Simulation summary

## monoclinic CuFe2NaS4 in Cm, #8
r²SCAN+rVV10 results
mean atomic volume: 21.3 Å³ per atom